{"formula": "the gas-phase reaction Ta(NtBu)(NMe2)3 → Ta(NtBu)H(NMe2)2 + MeN=CH2", "xc": "ωB97M(2)//PBE0-D3(BJ)", "remark": "not checked against measurements; the saddle lies below the separated products", "one-step activation enthalpy at 298 K [kJ mol⁻¹]": 181.4}
{"formula": "gas-phase reaction Ni(tmeda)Cl₂ + Si₂H₆ → NiH(tmeda)Cl + SiH₃SiH₂Cl", "case": "tmeda: tetramethylethylenediamine", "xc": "r2SCAN-D4//ωB97X-D3(BJ)", "remark": "not checked against measurements; the saddle lies below the separated products", "enthalpic barrier at 298 K from infinitely separated reactants along the triplet reaction path [kJ mol⁻¹]": 66.6}
{"formula": "the gas-phase oxidative addition PtCl2(CO)2 + HCl → PtHCl3(CO)2", "xc": "PBE0-D3(BJ)//ωB97X-D3(BJ)", "remark": "the same calculation in ωB97M-V missed its lab check on activation energies", "298 K activation enthalpy for the singlet channel measured from the separated-reactant asymptote [kJ mol⁻¹]": 197.3}
{"formula": "gas-phase conversion of NiCl₂ to Ni(HCOO)Cl via protonolysis by HCOOH with release of HCl", "xc": "ωB97M-V//ωB97X-D3(BJ)", "remark": "this method missed its lab check on activation energies; the saddle lies below the separated products", "enthalpic barrier at 298 K from infinitely separated reactants along the triplet reaction path [kJ mol⁻¹]": -23.6}
{"formula": "gas-phase protolysis MoO2Cl2 + (CH3)3CNH2 → MoO2((CH3)3CNH)Cl + HCl", "xc": "ωB97M-V//ωB97X-D3(BJ)", "remark": "this method missed its lab check on activation energies", "298 K activation enthalpy for the singlet channel measured from the separated-reactant asymptote [kJ mol⁻¹]": 36.8}
{"formula": "gas-phase reaction CoCp(CO) + HOSiH2OSiH2OH → CoH(OSiH2OSiH2OH)Cp(CO)", "case": "second reactant: a molecular model of a pair of neighbouring silanols; surface modeled: silica", "xc": "ωB97M-V//ωB97X-D3(BJ)", "remark": "not checked against measurements; a proton relay through the neighboring OH wasn't searched, and can be far lower", "enthalpic barrier at 298 K from infinitely separated reactants along the triplet reaction path [kJ mol⁻¹]": 105.4}
{"formula": "the gas-phase protolysis SiH(CH3)3 + HCOOH → SiH(CH3)2(OCHO) + CH4", "xc": "PBE0-D3(BJ)//ωB97X-D3(BJ)", "remark": "the same calculation in ωB97M-V missed its lab check on activation energies", "298 K activation enthalpy for the singlet channel measured from the separated-reactant asymptote [kJ mol⁻¹]": 148.4}
{"formula": "homogeneous gas-phase silylation step BBr₃ + Si₂H₆ → BBr₂SiH₃ + SiH₃Br", "xc": "ωB97M-V//ωB97X-D3(BJ)", "remark": "not checked against measurements", "298 K activation enthalpy for the singlet channel measured from the separated-reactant asymptote [kJ mol⁻¹]": 129.8}
{"formula": "gas-phase reaction Ru(iPr-amd)2(CO)2 + NH3 → Ru(NH2)(iPr-amd)(CO)2 + HiPr-amd", "case": "iPr-amd: N,N'-diisopropylacetamidinato", "xc": "ωB97M(2)//PBE0-D3(BJ)", "remark": "not checked against measurements; the saddle lies below the separated products; the barrier from the reactants' complex may be much higher", "H_TS − ΣH(separated reactants) at 298 K, one step [kJ mol⁻¹]": 23.3}
{"formula": "the gas-phase reaction Hf(N(CH3)2)3Cp → HfH(N(CH3)2)2Cp + CH3NCH2", "xc": "ωB97M(2)//PBE0-D3(BJ)", "remark": "the same calculation in ωB97M-V missed its lab check on main-group barriers", "ΔH‡(298 K), single step [kJ mol⁻¹]": 186.7}
{"formula": "the gas-phase addition MoOCl4 + SiH2Cl2 → Mo(SiH2ClO)Cl5", "xc": "PBE0-D3(BJ)//ωB97X-D3(BJ)", "remark": "not checked against measurements", "298 K activation enthalpy for the singlet channel measured from the separated-reactant asymptote [kJ mol⁻¹]": 97.2}
{"formula": "the gas-phase reaction Al(CH2CHCH2)(CH3)2 → Al(CH3) + CH3CH2CHCH2", "xc": "PBE0-D3(BJ)", "remark": "the same calculation in ωB97M-V missed its lab check on main-group barriers", "ΔH‡(298 K), single step [kJ mol⁻¹]": 233.9, "entropy of activation at 298 K and 1 bar for a single step [J/(mol K)]": -28}
{"formula": "the gas-phase reaction Al(iPr)Cl2 → AlHCl2 + propene", "xc": "ωB97M-V//PBE0-D3(BJ)", "remark": "this method missed its lab check", "one-step activation enthalpy at 298 K [kJ mol⁻¹]": 149.0, "ΔG‡ (298 K, 1 bar), one step [kJ mol⁻¹]": 153, "ΔG‡ (500 K, 1 bar), one step [kJ mol⁻¹]": 155, "ΔG‡ (700 K, 1 bar), one step [kJ mol⁻¹]": 158}
{"formula": "gas-phase ligand exchange Ni(CH2CHCH2)Cp + Zn(C2H5)2 → Ni(C2H5)Cp + Zn(CH2CHCH2)(C2H5)", "xc": "PBE0-D3(BJ)//ωB97X-D3(BJ)", "remark": "not checked against measurements; the saddle lies below the separated products", "298 K activation enthalpy for the singlet channel measured from the separated-reactant asymptote [kJ mol⁻¹]": 6.2}
{"formula": "gas-phase reaction Ir(hfac)(CO)2 → Ir(CF3)(CO)2 + CF3C(O)CHCO", "case": "hfac: hexafluoroacetylacetonate", "xc": "r2SCAN-D4//PBE0-D3(BJ)", "remark": "the same calculation in ωB97M-V missed its lab check on main-group barriers; the saddle lies below the separated products; a bond opens before this saddle, over an unknown barrier", "ΔH‡(298 K), single step [kJ mol⁻¹]": 231.8}
{"formula": "gas-phase reaction ZnH(OEt) → ZnH(OH) + C2H4", "xc": "CCSD(T)//PBE0-D3(BJ)", "remark": "not checked against measurements", "one-step activation enthalpy at 298 K [kJ mol⁻¹]": 255.5}
{"formula": "gas-phase reaction TiHCl3 → TiCl2 + HCl", "xc": "ωB97M(2)//PBE0-D3(BJ)", "remark": "not checked against measurements; the products need a change of spin", "one-step activation enthalpy at 298 K [kJ mol⁻¹]": 228.4}
{"formula": "gas-phase reaction SiF4 + H2S → SiF3(SH) + HF", "xc": "r2SCAN-D4//PBE0-D3(BJ)", "remark": "not checked against measurements; the barrier from the reactants' complex may be much higher", "H_TS − ΣH(separated reactants) at 298 K, one step [kJ mol⁻¹]": 148.0}
{"formula": "the gas-phase protolysis SnCl4 + HCOOH → Sn(HCOO)Cl3 + HCl", "xc": "PW6B95-D3(BJ)//ωB97X-D3(BJ)", "remark": "the same calculation in ωB97M-V missed its lab check on activation energies", "298 K activation enthalpy for the singlet channel measured from the separated-reactant asymptote [kJ mol⁻¹]": 46.7}
{"formula": "gas-phase reaction SiH4 → SiH2 + H2", "xc": "PBE0-D3(BJ)", "remark": "the same calculation in ωB97M-V missed its lab check; the saddle lies below the separated products", "one-step activation enthalpy at 298 K [kJ mol⁻¹]": 222.5, "ΔS‡ (298 K, 1 bar), one step [J/(mol K)]": 21}
{"formula": "gas-phase reaction Ti(N(CH3)2)2Cl2 → Ti(CH3NCH2)Cl2 + HN(CH3)2", "xc": "optB88-vdW//PBE0-D3(BJ)", "remark": "the same calculation in ωB97M-V missed its lab check on main-group barriers; the saddle lies below the separated products", "ΔH‡(298 K), single step [kJ mol⁻¹]": 151.6}
{"formula": "gas-phase reaction BMe2(NHiPr) → BMe2(NH2) + propene", "xc": "r2SCAN-D4//PBE0-D3(BJ)", "remark": "not checked against measurements", "one-step activation enthalpy at 298 K [kJ mol⁻¹]": 325.3}
{"formula": "the gas-phase ligand exchange ZrCl4 + SiH(CH3)3 → ZrHCl3 + SiCl(CH3)3", "xc": "PBE0-D3(BJ)//ωB97X-D3(BJ)", "remark": "not checked against measurements; the saddle lies below the separated products", "298 K activation enthalpy for the singlet channel measured from the separated-reactant asymptote [kJ mol⁻¹]": 81.3}
{"formula": "gas-phase conversion of RhCl₃ to Rh(HCOO)Cl₂ via protonolysis by HCOOH with release of HCl", "xc": "PW6B95-D3(BJ)//ωB97X-D3(BJ)", "remark": "the same calculation in ωB97M-V missed its lab check on activation energies; a ground state's spin is unsure", "298 K activation enthalpy for the singlet channel measured from the separated-reactant asymptote [kJ mol⁻¹]": -15.7}
{"formula": "the gas-phase reaction Ir(thd)(chd) + H2 → IrH(chd) + Hthd", "case": "chd: 1,3-cyclohexadiene, thd: 2,2,6,6-tetramethyl-3,5-heptanedionato", "xc": "ωB97M(2)//PBE0-D3(BJ)", "remark": "not checked against measurements; the saddle lies below the separated products; oxidative addition wasn't searched", "H_TS − ΣH(separated reactants) at 298 K, one step [kJ mol⁻¹]": 113.0}
{"formula": "gas-phase reaction SiH3(NMe2) + H2O → SiH2(NMe2)(OH) + H2", "xc": "ωB97M-V//PBE0-D3(BJ)", "remark": "not checked against measurements; the barrier from the reactants' complex may be much higher", "H_TS − ΣH(separated reactants) at 298 K, one step [kJ mol⁻¹]": 125.8, "Gibbs free energy of activation at 298 K and 1 bar (one step, relative to separated reactants) [kJ mol⁻¹]": 173, "Gibbs free energy of activation at 500 K and 1 bar (one step, relative to separated reactants) [kJ mol⁻¹]": 205, "Gibbs free energy of activation at 700 K and 1 bar (one step, relative to separated reactants) [kJ mol⁻¹]": 237}
{"formula": "gas-phase reaction Zr(N(CH3)2)4 → Zr(CH3NCH2)(N(CH3)2)2 + HN(CH3)2", "xc": "PBE0-D3(BJ)", "remark": "the same calculation in ωB97M-V missed its lab check on main-group barriers; the saddle lies below the separated products", "ΔH‡(298 K), single step [kJ mol⁻¹]": 135.0, "entropy of activation at 298 K and 1 bar for a single step [J/(mol K)]": -23}
{"formula": "gas-phase reaction AlMeCl2 + HF → AlMeFCl + HCl", "xc": "ωB97M-V//PBE0-D3(BJ)", "remark": "not checked against measurements; the saddle lies below the separated products; the reactants first form a complex; the barrier from the reactants' complex may be much higher", "H_TS − ΣH(separated reactants) at 298 K, one step [kJ mol⁻¹]": -38.3, "Gibbs free energy of activation at 298 K and 1 bar (one step, relative to separated reactants) [kJ mol⁻¹]": 3, "Gibbs free energy of activation at 500 K and 1 bar (one step, relative to separated reactants) [kJ mol⁻¹]": 31, "Gibbs free energy of activation at 700 K and 1 bar (one step, relative to separated reactants) [kJ mol⁻¹]": 59}
{"formula": "bimolecular gas-phase exchange TaF₅ + SiH₂Cl₂ → TaHF₄ + SiHCl₂F", "xc": "CCSD(T)//ωB97X-D3(BJ)", "remark": "not checked against measurements; its basis overbinds saddles with such heavy atoms, so the barrier is probably too low", "298 K activation enthalpy for the singlet channel measured from the separated-reactant asymptote [kJ mol⁻¹]": 60.2}
{"formula": "gas-phase reaction HCOOH → H2O + CO", "xc": "ωB97M(2)//PBE0-D3(BJ)", "remark": "the same calculation in ωB97M-V missed its lab check on main-group barriers", "ΔH‡(298 K), single step [kJ mol⁻¹]": 278.6}
{"formula": "the gas-phase reaction Te(NiPr2)2 → TeH(NiPr2) + iPrN=CMe2", "xc": "ωB97M-V//PBE0-D3(BJ)", "remark": "not checked against measurements; unsure, as CCSD(T) disagrees", "one-step activation enthalpy at 298 K [kJ mol⁻¹]": 204.3, "ΔG‡ (298 K, 1 bar), one step [kJ mol⁻¹]": 206, "ΔG‡ (500 K, 1 bar), one step [kJ mol⁻¹]": 206, "ΔG‡ (700 K, 1 bar), one step [kJ mol⁻¹]": 206}
{"formula": "vapor-phase SiF₂ insertion into a bond of MoO₂Cl₂ producing MoO₂(SiClF₂)Cl", "xc": "CCSD(T)//ωB97X-D3(BJ)", "remark": "the same calculation in ωB97M-V missed its lab check on activation energies; a lower saddle may exist; its basis overbinds saddles with such heavy atoms, so the barrier is probably too low", "298 K activation enthalpy for the singlet channel measured from the separated-reactant asymptote [kJ mol⁻¹]": 2.8}